Simulation summary

PBEsol gives Ba2TiSnO6 (P4/mmm, no. 123) (-3% biaxial strain in the (110) plane) an average in-plane normal stress (+ tensile, − compressive) of -11.51 GPa.

HSE06 predicts that Mn2OTe (P-6m2, no. 187) has a computed energy gap of 0.0 eV.